Task: estimate the r2SCAN result for a vacancy–hydrogen defect pair (V_Te–H_i) in zincblende cadmium(II) telluride (lowest-energy configuration for each charge state) (remark: not checked against measurements).
Answer: V_rel (q = +1, EF = VBM) -1.3 Å3, relaxation volume in charge state +1 with the Fermi level at the conduction band minimum 11.4 Å3, minimum dE_f/dε over defect orientations for biaxial tensile strain in the (001) plane, q = +1, EF at the VBM -17 meV/%, largest (most positive) strain derivative of the formation energy among defect orientations, (001) biaxial tension, charge state +1, Fermi level at the valence band maximum 41 meV/%, rate of change of the formation energy with uniaxial-stress tensile strain along [110], q = +1, Fermi energy at the valence band edge, lowest value over orientations -10 meV/% and upper limit over orientations of the formation energy vs. tensile strain slope, uniaxial stress along [110], charge +1, Fermi energy at the valence band edge 52 meV/%

Q: What does r²SCAN+rVV10 give for TaCl5 adsorbed on bare Ni(111) (coverage 1.20 per nm², intact)?
A: The net charge of the adsorbed species by Bader partitioning is -0.65 e, the Φ(with adsorbate) − Φ(without adsorbate) is 0.41 eV and the magnitude of the net Hirshfeld spin moment on the adsorbate is 0.15 μB.

Task: estimate the r²SCAN on r²SCAN+rVV10 geometries result for a C atom (in C4H10AlO; bonded to H, O and 2 C) of the adsorbed product of the step AlMe2(OiPr) → AlMe(OiPr)* + Me* on W(110) (clean surface) (areal coverage of 0.88 per square nanometer) (remark: the product may have lower forms).
Answer: net Bader charge of the carbon atom in the ground state 0.50 e, Bader charge of C with the core hole (hole charge included) -0.56 e and Bader electrons gained by the adsorbate upon core-hole creation (overestimates the charge transfer) 0.59

Task: estimate the LAK on r²SCAN geometries result for an O atom (bonded to 4 In; 3.43 Å from the defect) at an O vacancy (charge +2; the missing O was bonded to 4 In; nearest metals In at 2.1 Å, In at 2.2 Å, In at 2.4 Å, In at 2.6 Å and In at 3.5 Å) in amorphous indium-gallium oxide (3:1 In:Ga) (remark: such values missed their lab check; a learned potential made the glass; the structure isn't a minimum in HSE06).
Answer: ¹⁷O quadrupole coupling constant (C_Q) -2.30 MHz

Task: estimate the RPBE on r²SCAN geometries result for vacancy-mediated yttrium diffusion in hexagonal MoP (molybdenum monophosphide) (P-6m2, No. 187) (Mo-site species + V_Mo pair, chemical-potential range cut off by elemental precipitation or spontaneous vacancies, stability against other compounds not imposed) (remark: the same calculation in r2SCAN missed its lab check; a structure wasn't relaxed in its final electronic state; diffusion in real samples may be far faster).
Answer: Q with thermal equilibrium vacancies (Mo-rich limit) 5.65 eV and Q with thermal equilibrium vacancies (P-rich limit) 4.40 eV

Task: estimate the transition-state theory with Eckart tunneling on PW6B95-D3(BJ)//ωB97X-D3(BJ) result for the gas-phase ligand exchange Sn(CH3)4 + SiCl(CH3)3 → Sn(CH3)3Cl + Si(CH3)4 (remark: not checked against measurements).
Answer: log10 of the high-pressure-limit rate constant (cm³ molecule⁻¹ s⁻¹) at 100 °C -42.0, log10 of the high-pressure-limit rate constant (cm³ molecule⁻¹ s⁻¹) at 200 °C -36.3, log10 of the high-pressure-limit rate constant (cm³ molecule⁻¹ s⁻¹) at 300 °C -32.6 and log10 of the high-pressure-limit rate constant (cm³ molecule⁻¹ s⁻¹) at 400 °C -29.9

Q: What does optB88-vdW//rev-vdW-DF2 give for the step from cyclo[CCCH2CHCCHCHCH]* and O* (initial state) to cyclo[CCCHCHCCHCHCH]* and OH* (final state) on the Rh(100) facet (remark: not checked against measurements)?
A: The ΔE_rxn (species adsorbed separately) is 0.07 eV.

Q: What does r2SCAN give for an O atom (bonded to 2 In, 1 Ga and 1 Zn; 3.54 Å from the defect) at interstitial H (charge +1; as a hydroxyl; nearest metals Ga at 2.2 Å, Zn at 2.4 Å, Ga at 2.7 Å, In at 2.8 Å and In at 2.9 Å) in amorphous InGaZnO_x (In/Ga/Zn molar ratio 1/4/1) (remark: such values missed their lab check; a learned potential made the glass; the sign means little, as η is near 1)?
A: The ¹⁷O quadrupole coupling constant (C_Q) is 2.60 MHz and the asymmetry ηQ of the quadrupole coupling tensor is 0.96.

Q: What does HISS + one-dimensional multiphonon theory with HSE06 coupling give for Ga on Zn's site next to a vacancy of Zn in InGaZnO4 (P2/m) (with its cations ordered, net spin 1 μB at charge 0 and 0 μB at charge -1) (remark: one charge is never the lowest (negative U); such values missed their lab check badly, and real capture can be far faster)?
A: The direct multiphonon-emission cross section for conduction-band electron capture at room temperature, q = 0 is 6.6e-19 cm².

Q: What does transition-state theory with Eckart tunneling on PW6B95-D3(BJ)//ωB97X-D3(BJ) give for the gas-phase protolysis Al(CH3)3 + CH3SH → Al(CH3S)(CH3)2 + CH4 (remark: the same calculation in ωB97M-V missed its lab check on rates)?
A: The log10 of the high-pressure-limit rate constant (cm³ molecule⁻¹ s⁻¹) at 100 °C is -16.0, the log10 of the high-pressure-limit rate constant (cm³ molecule⁻¹ s⁻¹) at 200 °C is -15.6, the log10 of the high-pressure-limit rate constant (cm³ molecule⁻¹ s⁻¹) at 300 °C is -15.3 and the log10 of the high-pressure-limit rate constant (cm³ molecule⁻¹ s⁻¹) at 400 °C is -15.0.

Task: estimate the harmonic transition-state theory on RPBE//rev-vdW-DF2 result for the reaction HCOOH* → COOH* + H* on Mo(321) precovered with 10.8 F per nm² (1.11 nm² cell) (remark: any barrier to entering the layer is left out).
Answer: log10(reaction probability per collision from the gas) at 300 °C, site blocking by the layer ignored -14.5

Q: What does r²SCAN+rVV10 give for a wurtzite-phase AlN(0001) layer between two platinum (111) contacts held at the same potential (8 cation planes thick, fcc Pt strained to fit the film, abrupt single-domain model, with 1/3 N removed and 1/3 O added for each outermost cation at its top interface, polarized away from the top interface, at the interface that the polarization points toward) (remark: not checked against measurements; an electrode reconstructed)?
A: The distance between the film's outermost cation plane and the first electrode plane is 2.35 Å, the buckling of the interfacial electrode plane is 0.11 Å, the σ_Bader (electrode half next to the interface) is -6.91 e/nm², the ⟨q_Bader⟩ of the film's outermost N atoms is -2.35 e and the Δz_max of the film's N beyond its outermost cations is -0.62 Å.

Q: What does LAK on r²SCAN geometries give for an In atom (neighbours O at 2.15, 2.15, 2.16, 2.19, 2.25 and 2.27 Å; nearest metal Ga at 3.24 Å; 3.62 Å from the defect) at an O vacancy with one H 3.4 Å away (charge 0; as H on metal; the missing O was bonded to 3 In and 1 Ga; the metals nearest to the vacant site are In at 1.6 Å, Ga at 2.2 Å, In at 2.3 Å, In at 3.3 Å and Ga at 3.6 Å) in amorphous indium-gallium oxide (1:1 In:Ga) (remark: a learned potential made the glass; this form is never the stable one in HSE06)?
A: The s-orbital spin population in the atom's PAW sphere is 0.001 electrons, the p-orbital spin population in the atom's PAW sphere is 0.001 electrons and the d-projected spin population within the atomic PAW sphere is 0.001 electrons.

Task: estimate the HSE06 ΔSCF on r²SCAN geometries result for a gallium–carbon defect pair (Ga_Si–C_i) in 4H-carborundum (4H polytype, charge -1, on the Si site with 4 C at 1.88 to 1.89 Å and the C site with 4 Si at 1.88 to 1.90 Å, atom: Si with 5 C at 1.86 to 1.94 Å, 1.9 Å from the defect) (remark: such values missed their lab check; the frozen core may make Si's shifts 10 to 20% too large).
Answer: Si 2p BE shift referenced to the same crystallographic site in the pristine host -0.64 eV and Si 2p XPS chemical shift vs. the mean of all silicon sites in the defect-free crystal -0.62 eV

Task: estimate the PBEsol with a finer k-mesh on r²SCAN+rVV10 geometries result for a TaN(111)/t-ZrO2(100)/TaN(111) capacitor (P42/nmc film, Ta-terminated electrodes) under short-circuit boundary conditions (8-cation-plane film at the polar phase's lattice, pseudocubic indices, 4-fold axis in-plane ∥ the polar phase's long axis, rock-salt TaN strained to fit the film, abrupt single-domain) (remark: the same calculation in HSE06 missed its lab check; an electrode reconstructed; a band edge may be pinned at the Fermi level).
Answer: Schottky barrier for electrons, averaged over the two electrodes 0.35 eV and mean VBO of the two electrode interfaces (EF − EV) 3.69 eV

Q: What does r2SCAN give for a Ga atom (bonded to 4 O; 3.40 Å from the defect) at interstitial H (charge -1; as H on metal; nearest metals Ga at 1.6 Å, Zn at 2.1 Å, Ga at 2.9 Å, Zn at 3.0 Å and Zn at 3.3 Å) in amorphous gallium-zinc oxide (1:1 Ga:Zn) (remark: such values missed their lab check; a learned potential made the glass; usually not the lowest form at this charge)?
A: The nuclear quadrupole coupling constant C_Q of ⁷¹Ga is 7.9 MHz and the asymmetry ηQ of the quadrupole coupling tensor is 0.65.

Task: estimate the r²SCAN+rVV10 result for the reaction Si-O + CH3OH → Si-OCH3 + H-O of one molecule with one Si-O bond in amorphous SiOC (9 at.% C, no H, modeled as Si42C10O64) (for one 1.67 Å Si–O bond chosen for its low-energy transition state, attacked Si coordinated by 4 O, leaving O by 2 Si, Si–O–Si angle 133°) (remark: barely checked against measurements; the glass is a bond-switching model; probably about 0.2 eV too low, to judge by coupled cluster on molecules).
Answer: ETS (vs. free gas + empty glass) -0.43 eV

Task: estimate the DD-PBE0 on HSE06 geometries result for a gold–germanium defect pair (Au_Si–Ge_Si) in diamond cubic elemental silicon (charge 0, spin 3/2, about C3v symmetry, nucleus: Ge with 3 Si at 2.38 Å and 1 Au at 2.52 Å, part of the defect, 2.52 Å from the atom with the most spin) (remark: the ground state is unsure).
Answer: spin-up minus spin-down electron count in the atom's Voronoi cell 0.276 electrons

Q: What does r²SCAN on HSE06 geometries give for an iron–hydrogen defect pair (Fe_Ga–H_i) in β-gallium sesquioxide (C2/m, No. 12) (charge 0, spin 2, on the Ga site with 6 O at a mean 2.00 Å, about C1 symmetry, nucleus: O with 2 Ga at 1.80 to 1.89 Å and 1 Fe at 2.06 Å, 2.06 Å from the atom with the most spin)?
A: The e²qQ/h for ¹⁷O is -4.23 MHz and the spin-up minus spin-down electron count in the atom's Voronoi cell is 0.055 electrons.

Q: What does r²SCAN+rVV10//rev-vdW-DF2 give for the reaction Ru(EtCp)2(g) + Al(C2H5)3(g) → RuAl(s) + 11/6 EtCpH(g) + 7/2 C2H4(g) + 1/6 CH4(g) (EtCpH: 1-ethylcyclopentadiene) (remark: this method missed its lab check, putting depositions too far uphill)?
A: The ΔE_elec of reaction is 1.74 eV, the ΔrG at 200 °C, pi = 1 bar for every gas is -1.03 eV, the ΔrG at 300 °C, pi = 1 bar for every gas is -1.55 eV and the ΔrG at 400 °C, pi = 1 bar for every gas is -2.07 eV.

Q: What does harmonic transition-state theory on RPBE//rev-vdW-DF2 give for the reaction ScCp3* → Sc(cyclo[CCHCHCHCH])Cp2* + H* on Al/Sc-terminated Al3Sc(111) precovered with 10.3 Sc per nm² (cell cross-section 2.03 nm^2) (remark: an adsorbed state may be short-lived; it may split as it lands; the barrier may be far too high, as the top wasn't joined to the reactant; no saddle, as the path falls straight to the products; may be too fast, as any rise to the separated fragments isn't counted; further bonds break past the saddle)?
A: The log10(kf/s⁻¹) at 200 °C is 13.0, the log10(kf/s⁻¹) at 300 °C is 13.1 and the log10(kf/s⁻¹) at 400 °C is 13.1.

Q: What does HSE06 give for zinc-site strontium (Sr_Zn) in zincblende zinc telluride (Δμi = 0 for all elements, relative to the elemental phases) (remark: not checked against measurements)?
A: The formation energy (EF = Eg/2) is -0.57 eV, the preferred defect charge q with the electron chemical potential at mid-gap is 0.00 e, the defect formation energy ΔHD,q (q = +2, EF = EV) is -0.86 eV and the defect formation energy ΔHD,q (q = 0, EF = EV) is -0.57 eV.

Q: What does HSE06 ΔSCF on r²SCAN+rVV10 geometries give for an N atom (bonded to 2 C and Si, and to Zr of the surface) of intact adsorbed SiH2(NEt2)2 on clean monoclinic ZrO2(-111) surface (areal coverage of 0.75 per square nanometer) (remark: not checked against measurements)?
A: The N 1s CLS relative to N bonded to 2 C and one Si in free bis(diethylamino)silane is 0.09 eV.

Q: What does PBEsol + harmonic transition-state theory on rescaled r²SCAN geometries and vibrations give for interstitial sulfur (S_i) diffusion in orthorhombic Mo2C (molybdenum hemicarbide) (Pbcn, No. 60) (in its stable configuration S displaces C and occupies its site, along [001], where diffusion is fastest, H2S and H2 partial pressures of 1 bar each, dilute limit assumed, compound formation neglected) (remark: not checked against measurements; the lowest interstitial has a host atom off its site, which may take a high barrier to reach; in the undisturbed crystal it would dissolve less, bind to vacancies more strongly and perhaps move faster; one saddle of the network is mostly a move of host atoms, with an assumed prefactor; reaching this path from the most stable site may cost more)?
A: The common logarithm of the permeability coefficient in atoms per metre per second at 100 °C is -37.6, the common logarithm of the permeability coefficient in atoms per metre per second at 400 °C is -12.2 and the common logarithm of the permeability coefficient in atoms per metre per second at 800 °C is -0.3.